Formula	System	Theory	Slab thickness between the outermost non-H nuclei [Å]	Minimum interatomic distance excluding H atoms [Å]
4H-Ge	(0001)-oriented surface, 13.3-Å-thick slab passivated with hydrogen	DFT-PBE	10.71	2.480